At the r²SCAN level, Ca-doped wurtzite ZnO with Ca on 25% of cation sites ((0001) film at +1% biaxial strain, one quasi-random Zn36Ca12O48 cell) (remark: not checked against measurements) shows a longitudinal sound speed along c at open circuit of 5.88 km/s.
At the r2SCAN+rVV10 level, Sc-doped wurtzite GaN with Sc on 25% of cation sites ((0001) film at 0% biaxial strain, one quasi-random Ga36Sc12N48 cell) (remark: not checked against measurements) shows a longitudinal sound speed along c at open circuit of 7.35 km/s.
At the DFT-LDA level, AlN (wurtzite) ((0001) film at -1% biaxial strain) (remark: not checked against measurements) shows a longitudinal sound speed along c at open circuit of 11.24 km/s.
According to DFT-LDA, Li/Sc co-substituted wurtzite ZnO with cation-site fractions of 8.33% Li and 8.33% Sc (stress-free, one quasi-random Zn40Li4Sc4O48 cell) (remark: not checked against measurements) has a longitudinal sound speed along c at open circuit of 5.81 km/s.
At the r2SCAN+rVV10 level, Lu-doped wurtzite GaN with Lu on 16.7% of cation sites ((0001) film at +3% biaxial strain, one quasi-random Ga40Lu8N48 cell) (remark: not checked against measurements) shows a longitudinal sound speed along c at open circuit of 6.43 km/s.
According to GGA-PBEsol, wurtzite AlN with 25% La on the cation sublattice, the La atoms occupying only every other basal plane (stress-free, Al36La12N48 cell) has a longitudinal sound speed along c at open circuit of 7.69 km/s.
According to GGA-PBEsol, In/La co-substituted wurtzite AlN with cation-site fractions of 4.17% In and 4.17% La (stress-free, one quasi-random Al44In2La2N48 cell) has a longitudinal sound speed along c at open circuit of 9.73 km/s.
According to HSE, Sr/Ti co-substituted wurtzite GaN with cation-site fractions of 12.5% Sr and 12.5% Ti (stress-free, one quasi-random Ga36Sr6Ti6N48 cell) (remark: not checked against measurements) has a longitudinal sound speed along c at open circuit of 7.13 km/s.
At the r²SCAN level, Lu-doped wurtzite GaN with Lu on 33.3% of cation sites ((0001) film at -1% biaxial strain, one quasi-random Ga32Lu16N48 cell) (remark: not checked against measurements) shows a longitudinal sound speed along c at open circuit of 5.81 km/s.
According to DFT-LDA, In-doped wurtzite ZnO with In on 12.5% of cation sites and charge-compensating vacancies on 6.25% of cation sites (stress-free, one quasi-random Zn39In6O48 cell) (remark: not checked against measurements; the gap is narrow, which makes responses unsure) has a longitudinal sound speed along c at open circuit of 5.53 km/s.
At the DFT-LDA level, B-doped wurtzite Al<sub>0.67</sub>Sc<sub>0.33</sub>N with B on 2.08% of cation sites (stress-free, one quasi-random Al31Sc16BN48 cell) shows a longitudinal sound speed along c at open circuit of 8.60 km/s.
At the DFT-LDA level, Zn/Ti co-substituted wurtzite AlN with cation-site fractions of 8.33% Zn and 8.33% Ti ((0001) film at 0% biaxial strain, one quasi-random Al40Zn4Ti4N48 cell) (remark: not checked against measurements) shows a longitudinal sound speed along c at open circuit of 9.82 km/s.
According to HSE, Gd-doped wurtzite AlN with Gd on 41.7% of cation sites (stress-free, one quasi-random Al28Gd20N48 cell) has a longitudinal sound speed along c at open circuit of 6.28 km/s.
At the DFT-LDA level, wurtzite Al<sub>0.67</sub>Sc<sub>0.33</sub>N with 8.33% Ca on the cation sublattice and 8.33% O on the anion sublattice (stress-free, one quasi-random Al28Sc16Ca4N44O4 cell) shows a longitudinal sound speed along c at open circuit of 8.33 km/s.
At the r2SCAN+rVV10 level, B-doped wurtzite AlN with B on 2.08% of cation sites (stress-free, one quasi-random Al47BN48 cell) shows a longitudinal sound speed along c at open circuit of 11.24 km/s.
According to DFT-LDA, wurtzite Al0.75Sc0.25N with Ga on 16.7% of the cation sites ((0001) film at +3% biaxial strain, one quasi-random Al28Sc12Ga8N48 cell) (remark: not checked against measurements) has a longitudinal sound speed along c at open circuit of 8.15 km/s.
According to DFT-LDA, wurtzite GaN with In on 33.3% of the cation sites ((0001) film at +1% biaxial strain, one quasi-random Ga32In16N48 cell) (remark: not checked against measurements) has a longitudinal sound speed along c at open circuit of 7.05 km/s.
According to DFT-LDA, Sr/Ti co-substituted wurtzite AlN with cation-site fractions of 12.5% Sr and 12.5% Ti (stress-free, one quasi-random Al36Sr6Ti6N48 cell) has a longitudinal sound speed along c at open circuit of 8.80 km/s.
At the GGA-PBEsol level, wurtzite AlN with 8.33% Be on the cation sublattice and 8.33% O on the anion sublattice (stress-free, one quasi-random Al44Be4N44O4 cell) shows a longitudinal sound speed along c at open circuit of 10.81 km/s.
According to r²SCAN, Al<sub>0.83</sub>Sc<sub>0.17</sub>N in the wurtzite structure with 4.17% of its cations and 4.17% of its nitrogen atoms removed to form compensating vacancies (stress-free, one quasi-random Al38Sc8N46 cell) has a longitudinal sound speed along c at open circuit of 8.94 km/s.
According to r2SCAN+rVV10, wurtzite GaN with Ca on 8.33% of the cation sites and Ti on 8.33% of the cation sites ((0001) film at -2% biaxial strain, one quasi-random Ga40Ca4Ti4N48 cell) (remark: not checked against measurements) has a longitudinal sound speed along c at open circuit of 7.81 km/s.
According to GGA-PBEsol, wurtzite AlN with Sr on 25% of the cation sites and Ti on 25% of the cation sites (stress-free, one quasi-random Al24Sr12Ti12N48 cell) has a longitudinal sound speed along c at open circuit of 7.08 km/s.
According to GGA-PBEsol, Gd-doped wurtzite GaN with Gd on 8.33% of cation sites ((0001) film at +2% biaxial strain, one quasi-random Ga44Gd4N48 cell) (remark: not checked against measurements) has a longitudinal sound speed along c at open circuit of 6.99 km/s.
According to DFT-LDA, Y-doped wurtzite Al<sub>0.67</sub>Sc<sub>0.33</sub>N with Y on 16.7% of cation sites ((0001) film at +2% biaxial strain, one quasi-random Al24Sc16Y8N48 cell) (remark: not checked against measurements) has a longitudinal sound speed along c at open circuit of 7.59 km/s.